DFT results

We ran PBEsol on a sheet of Y2C2IBr (remark: doubtful: it includes the strain energy of another functional's geometry) and found that its E_mix (reference: YCBr and YCI sheets of the same type) is 0.604 meV per atom.